formula & space group & method & remark & calculated VBM–CBM gap [eV] \\
\hline
AlF$_{6}$Ho & Fm-3m & HSE06 & 4f levels left out & 9.54 \\
I$_{4}$InNaTl$_{2}$ & P2/m & r²SCAN+rVV10 & - & 1.62 \\